Benchmark for cubic perovskite SrCrO3 (Pm-3m)

Bulk modulus. Experiment gives 178 GPa (perovskite, 298 K, high-pressure x-ray diffraction). Calculations give 153 GPa with PET-OMat-S (machine-learned potential), 198.6 GPa with r2SCAN+rVV10, 193.3 GPa with DFT-PBEsol and 194 GPa with DFT (r2SCAN).

Lattice constant a. Experiment gives 3.818 Å (cubic perovskite). Calculations give 3.785 Å with DFT-PBEsol and 3.834 Å with DFT-PBE.

Resistivity at 300 K. Measurements give 400 μΩ cm (cubic perovskite, 298 K, printed as conductivity). Calculations give 32 μΩ cm with DFT-PBEsol.